otherwise H-covered Si(001)-2×1 with unrebonded SB steps, reaction GeH2(g) → GeH2* (addition to dangling bonds; the Ge atom bridges the two sites) at two neighbouring atoms of a step's edge (bare Si and bare Si), 4.73 nm² cell / HSE06-D3(BJ)//r2SCAN+rVV10 (remark: not checked against measurements; a structure isn't fully relaxed; one of the step's bonds has already formed) / adsorption energy before reaction (negative if bound) -2.18 eV
hydroxylated bixbyite Y2O3(111), with 3.1 bridging OH per nm², reaction OH* + EtSH → SEt* + H2O (surface group's replacement), 1.94 nm² cell / ωB97M-V//r2SCAN+rVV10 (remark: not checked against measurements) / adsorption energy before reaction (negative if bound) -0.75 eV
α-cristobalite SiO2(101) with 4.9 single silanols per nm², reaction O-H* + VO(OiPr)3 → O-VO(OiPr)2* + iPrOH (first ligand exchange), 1.63 nm² cell / HSE06-D3(BJ)//r2SCAN+rVV10 (remark: not checked against measurements) / adsorption energy before reaction (negative if bound) -1.44 eV / reaction energy (from the separated reactants to the separated products) -0.75 eV / reaction energy (from the separated reactants to the separated products, at the best site found) -0.80 eV / reaction energy (from the separated reactants to the adsorbed products, before desorption) -0.75 eV / desorption energy of the gaseous product 0.00 eV
hydroxylated monoclinic HfO2(001), with 7.6 bridging OH per nm², reaction O-H* + GaMe3 → O-GaMe2* + CH4 (first ligand exchange), 1.06 nm² cell / rev-vdW-DF2//r2SCAN+rVV10 (remark: not checked against measurements) / adsorption energy before reaction (negative if bound) -0.93 eV / reaction energy (from the separated reactants to the separated products) -1.13 eV / reaction energy (from the separated reactants to the separated products, at the best site found) -1.92 eV / reaction energy (from the separated reactants to the adsorbed products, before desorption) -1.29 eV / desorption energy of the gaseous product 0.16 eV
GaN(101̄0) surface without adsorbates, reaction SiH4(g) → SiH3* + H* (dissociative adsorption; SiH3 goes to the N atom and H to the Ga atom) at two bonded surface atoms (bare Ga and bare N), 1.32 nm² cell / ωB97M-V//r2SCAN+rVV10 (remark: not checked against measurements) / adsorption energy before reaction (negative if bound) -0.49 eV / reaction energy (from the separated reactants to the product) -2.60 eV
otherwise H-covered Si(110), reaction AsH3(g) → AsH2* + H* (dissociative adsorption; AsH2 goes to the Si atom and H to the Ge atom) at two bonded surface atoms (bare Si and bare Ge), 1.25 nm² cell / RPBE//r2SCAN+rVV10 (remark: not checked against measurements) / adsorption energy before reaction (negative if bound) -0.13 eV / reaction energy (from the separated reactants to the product) -1.31 eV
fluorinated α-Al₂O₃ (0001) surface with an F coverage of 15.3 nm⁻², ligand transfer F* + SiCl3(CH3) → Cl* + SiFCl2(CH3), which hands Cl to a top Al atom (originally bonded to 3 O and 3 F), 1.37 nm² cell / RPBE//r2SCAN+rVV10 (remark: not checked against measurements) / adsorption energy before reaction (negative if bound) 0.18 eV / reaction energy (from the separated reactants to the separated products, in the surface's lowest form found) 0.85 eV
five-coordinate site of α-AlF₃(011̄2), ligand transfer F* + GaCl3 → Cl* + GaFCl2, which hands Cl to a top Al atom (originally bonded to 5 F), 1.92 nm² cell / rev-vdW-DF2//r2SCAN+rVV10 (remark: not checked against measurements) / adsorption energy before reaction (negative if bound) -1.42 eV
(0001) face of beta-Si₃N₄ carrying 6.0 OH and 6.0 NH groups per square nanometer, etch step (*N)2(*NH)Si(OH) + HF(g) → (*N)2SiF(OH)···*NH2 (HF adding across the Si-N back bond (to *NH)), 1.50 nm² cell / HSE06-D3(BJ)//r2SCAN+rVV10 with a ωB97M-V cluster correction (remark: not checked against measurements; the surface is metastable, as it has a lower form) / adsorption energy before reaction (negative if bound) -0.50 eV / reaction energy (from the separated reactants to the product) 0.45 eV
hydroxylated β-Ga₂O₃ substrate, (010) face, OH site density 5.8 nm^-2 (terminal) and 5.8 nm^-2 (bridging), reaction O-GaEt2* + H2O → O-GaEt(OH)* + C2H6 (co-reactant's ligand exchange; following O-H* + GaEt3 → O-GaEt2* + C2H6; the grafted Ga is bonded to one O and one OH of the surface), 1.37 nm² cell / r2SCAN+rVV10 (remark: not checked against measurements) / adsorption energy before reaction (negative if bound) -0.93 eV / reaction energy (from the separated reactants to the separated products) -1.19 eV / reaction energy (from the separated reactants to the separated products, at the best site found) -1.78 eV / reaction energy (from the separated reactants to the adsorbed products, before desorption) -1.38 eV / desorption energy of the gaseous product 0.19 eV
hexagonal wurtzite ZnO(0001) surface hydroxylated with 5.6 bridge-bonded OH per nm², reaction O-H* + AlCl3 → O-AlCl2* + HCl (first ligand exchange), 1.08 nm² cell / r2SCAN+rVV10 (remark: not checked against measurements; a more strongly bound state lies off this path; the polar slab has an unscreened field) / adsorption energy before reaction (negative if bound) -3.76 eV
clean (2×1)-reconstructed Ge₀.₈₇₅Sn₀.₁₂₅(001) under −1.9% epitaxial strain, matched to Ge, reaction GeH4(g) → GeH3* + H* (dissociative adsorption) at the two atoms of one dimer (bare Ge and bare Ge), 2.56 nm² cell / RPBE//r2SCAN+rVV10 (remark: not checked against measurements; one random arrangement of the alloy) / adsorption energy before reaction (negative if bound) 0.15 eV / reaction energy (from the separated reactants to the product) -0.92 eV
fivefold site of GaF₃(011̄2), ligand transfer F* + Si(CH3)4 → CH3* + SiF(CH3)3, which hands CH3 to a top Ga atom (originally bonded to 5 F), 2.01 nm² cell / RPBE//r2SCAN+rVV10 (remark: not checked against measurements) / adsorption energy before reaction (negative if bound) 0.08 eV / reaction energy (from the separated reactants to the separated products) 0.01 eV / reaction energy (from the separated reactants to the adsorbed products, before desorption) -0.20 eV / desorption energy of the gaseous product 0.21 eV
uncovered monoclinic ZrO₂ (1̄11), etch step CHF3(g) → CHF2 (on 1 O and 1 Zr) + F (on 2 Zr) (CHF3 breaking its C-F bond), 1.33 nm² cell / r2SCAN+rVV10 (remark: not checked against measurements) / adsorption energy before reaction (negative if bound) -0.73 eV / reaction energy (from the separated reactants to the product) -2.46 eV
hydroxylated MgO(111), with 13.1 bridging OH per nm², reaction O-H* + MoO2Cl2 → O-MoO2Cl* + HCl (first ligand exchange), 0.91 nm² cell / ωB97M-V//r2SCAN+rVV10 (remark: not checked against measurements) / adsorption energy before reaction (negative if bound) -1.20 eV / reaction energy (from the separated reactants to the separated products) -1.19 eV / reaction energy (from the separated reactants to the separated products, at the best site found) -1.44 eV / reaction energy (from the separated reactants to the adsorbed products, before desorption) -1.57 eV / desorption energy of the gaseous product 0.38 eV
Ir(111), with a quarter layer of O in fcc hollows (2×2), etch step *Ir + *OH + HF(g) → *Ir-F + H2O(g) (HF turning OH into H2O; once the site has reacted with 1 HF), 1.02 nm² cell / r2SCAN+rVV10 (remark: not checked against measurements) / adsorption energy before reaction (negative if bound) -0.46 eV / reaction energy (from the separated reactants to the separated products) 0.23 eV / reaction energy (from the separated reactants to the adsorbed products, before desorption) -1.23 eV / desorption energy of the gaseous product 1.46 eV
bare bixbyite-type In₂O₃(111), ligand transfer O* + NbCl5 → O-NbCl4* + Cl*, which hands Cl to a top In atom (originally bonded to 5 O), 1.78 nm² cell / HSE06-D3(BJ)//r2SCAN+rVV10 (remark: not checked against measurements) / adsorption energy before reaction (negative if bound) -3.12 eV
GaAs(110) surface without adsorbates, reaction Al(CH3)3(g) → Al(CH3)2* + CH3* (dissociative adsorption; Al(CH3)2 goes to the As atom and CH3 to the Ga atom) at two bonded surface atoms (bare Ga and bare As), 1.35 nm² cell / rev-vdW-DF2//r2SCAN+rVV10 (remark: not checked against measurements) / adsorption energy before reaction (negative if bound) -0.94 eV / reaction energy (from the separated reactants to the product) -1.04 eV
(101̄4)-oriented NiCl₂ surface, ligand transfer Cl* + HCOOH → HCOO* + HCl, which hands HCOO to a top Ni atom (originally bonded to 5 Cl), 1.44 nm² cell / rev-vdW-DF2//r2SCAN+rVV10 (remark: not checked against measurements) / adsorption energy before reaction (negative if bound) -0.82 eV / reaction energy (from the separated reactants to the separated products) 0.49 eV / reaction energy (from the separated reactants to the adsorbed products, before desorption) 0.30 eV / desorption energy of the gaseous product 0.20 eV
TiN(100) surface without adsorbates, reaction Si2H6 → SiH3* + SiH3* (dissociative adsorption), 1.16 nm² cell / RPBE//r2SCAN+rVV10 (remark: not checked against measurements) / adsorption energy before reaction (negative if bound) 0.27 eV / reaction energy (from the separated reactants to the product) 0.42 eV
bare rutile SnO2(110), etch step CH3Cl(g) → CH3 (on 1 O) + Cl (on 1 Sn) (CH3Cl breaking its C-Cl bond), 1.29 nm² cell / RPBE//r2SCAN+rVV10 (remark: not checked against measurements; sensitive to the slab's thickness) / adsorption energy before reaction (negative if bound) -0.14 eV / reaction energy (from the separated reactants to the product) -1.02 eV
amorphous InGaZnO₄ (bare surface), etch step *GaBr + *O + HBr(g) → *GaBr-Br + *O-H (HBr splitting its H-Br bond; once the site has reacted with 1 HBr), at a site with one Ga that starts bonded to O at 1.83, O at 1.86, O at 1.87 and Br at 2.28 Å, 1.16 nm² cell / RPBE//r2SCAN+rVV10 (remark: not checked against measurements; one patch of a glass that a learned potential made) / adsorption energy before reaction (negative if bound) -0.33 eV
clean Si(001) 2×1, reaction AsH3(g) → AsH2* + H* (dissociative adsorption; AsH2 goes to the Si atom and H to the C atom) at the two atoms of one dimer (bare Si and bare C), 2.36 nm² cell / RPBE//r2SCAN+rVV10 (remark: not checked against measurements) / adsorption energy before reaction (negative if bound) -0.19 eV / reaction energy (from the separated reactants to the product) -2.02 eV
H-terminated Ge(100)-(2×1) (one H per dimer atom), etch step (*Ge)2(*GeH)GeH + HBr(g) → (*Ge)2GeHBr + *GeH2 (HBr breaking the Ge-Ge dimer bond), 1.28 nm² cell / rev-vdW-DF2//r2SCAN+rVV10 (remark: not checked against measurements) / adsorption energy before reaction (negative if bound) -0.17 eV / reaction energy (from the separated reactants to the product) -0.69 eV
adsorbate-free Si(001)-(2×1) with one Sn atom immediately below the reaction site, reaction PH3(g) → PH2* + H* (dissociative adsorption) at the two atoms of one dimer (bare Si and bare Si), 2.36 nm² cell / HSE06-D3(BJ)//r2SCAN+rVV10 (remark: not checked against measurements; the adsorbed state is at another site) / adsorption energy before reaction (negative if bound) -1.46 eV
adsorbate-free Si(001)-(2×1) with one Sb atom immediately below the reaction site, reaction BH3(g) → BH2* + H* (dissociative adsorption) at the two atoms of one dimer (bare Si and bare Si), 2.36 nm² cell / RPBE//r2SCAN+rVV10 (remark: not checked against measurements) / adsorption energy before reaction (negative if bound) -1.46 eV / reaction energy (from the separated reactants to the product) -1.40 eV
(110)-oriented RuAl with a clean surface, etch step CCl4(g) → CCl3 (on 1 Ru) + Cl (on 1 Ru), where the CCl3 is held only through its Cl, with no bond from its C to the surface (CCl4 breaking its C-Cl bond), 1.00 nm² cell / rev-vdW-DF2//r2SCAN+rVV10 (remark: not checked against measurements; its electronic state is in doubt; r2SCAN+rVV10's magnetism here may be an artefact) / adsorption energy before reaction (negative if bound) -1.26 eV
adsorbate-free anatase TiO₂(101), etch step *TiCl3 + HCl(g) → *TiCl3-Cl + H (on 1 O) (HCl splitting its H-Cl bond; once the site has reacted with 3 HCl), 1.16 nm² cell / rev-vdW-DF2//r2SCAN+rVV10 (remark: not checked against measurements) / adsorption energy before reaction (negative if bound) -0.56 eV
AlN(101̄0) surface without adsorbates, reaction AlCl3(g) → AlCl2* + Cl* (dissociative adsorption; AlCl2 goes to the N atom and Cl to the Al atom) at two bonded surface atoms (bare Al and bare N), 1.23 nm² cell / rev-vdW-DF2//r2SCAN+rVV10 (remark: not checked against measurements) / adsorption energy before reaction (negative if bound) -3.97 eV / reaction energy (from the separated reactants to the product) -4.07 eV